{"formula": "LiZn₃AsSe₂", "sg": "Imm2, No. 44", "xc": "r2SCAN", "electron band mass [m0]": 0.12}